Calculated properties

At the r2SCAN meta-GGA level, Na2AuO [No. 58] shows an E_f of -0.98 eV atom⁻¹.
According to r2SCAN+U, AgHgVO4 [No. 74] has an E_f of -1.35 eV atom⁻¹.